{"compound": "amorphous In-Ga oxide (In:Ga = 2:1)", "system": "In atom (with a share of the trapped electrons; neighbours O at 2.10, 2.21, 2.24, 2.29 and 2.37 Å; nearest metal Ga at 3.10 Å; 2.06 Å from the defect) at an O vacancy (charge 0; the missing O was bonded to 2 In and 1 Ga; nearest metals In at 1.9 Å, In at 2.1 Å, Ga at 2.2 Å, In at 3.6 Å and In at 3.6 Å)", "method": "HSE06 ΔSCF on r²SCAN geometries", "remark": "not checked against measurements; a learned potential made the glass; it may ionize in a larger cell", "core-level In 3d binding-energy shift (relative to its element's mean in the defect-free film) [eV]": -0.28}
{"compound": "wurtzite ZnO", "space_group": "P63mc", "system": "Na on Zn's site next to S on O's site, charge 0, spin 1/2, about C3v symmetry, nucleus: O with 3 Zn at 1.91 to 1.94 Å and 1 Na at 2.13 Å, 3.44 Å from the atom with the most spin, mean of 3 alike", "method": "PBEsol on HSE06 geometries", "remark": "this charge is never the stable one; not a gapped ground state in this method", "isotropic ¹⁷O hyperfine coupling a [MHz]": -2.46, "axial ¹⁷O hyperfine coupling b (A∥ = a + 2b) [MHz]": -6.56, "quadrupole coupling eQVzz/h of ¹⁷O [MHz]": 3.91, "net spin on the atom (in its Voronoi cell) [electrons]": 0.045}
{"compound": "Al2SiO5 glass", "system": "reaction Al-O + H2 → Al-H + H-O of one molecule with one Al-O bond, at one 1.74 Å bond picked as typical, with the attacked Al bonded to 4 O, and the leaving O to 3 Al at angles of 100° and 129° to the bond", "method": "r²SCAN+rVV10", "remark": "a learned potential made the glass", "calculated gap of the cell at Γ (before the molecule comes) [eV]": 4.51, "calculated gap of the cell at Γ (with the molecule beside it, before it reacts) [eV]": 4.58}
{"compound": "amorphous indium gallium zinc oxide with an atomic ratio of In:Ga:Zn = 1:3:6", "system": "Zn atom (bonded to 4 O; 3.79 Å from the defect) at an O vacancy holding two H (charge +2; as one H on metal and a hydroxyl; the missing O was bonded to 1 Ga and 3 Zn; nearest metals Ga at 1.6 Å, Zn at 2.1 Å, Zn at 2.1 Å, Zn at 2.6 Å and In at 3.4 Å)", "method": "HSE06 on r²SCAN geometries", "remark": "such values missed their lab check; a learned potential made the glass", "quadrupole coupling C_Q of ⁶⁷Zn [MHz]": 14.2}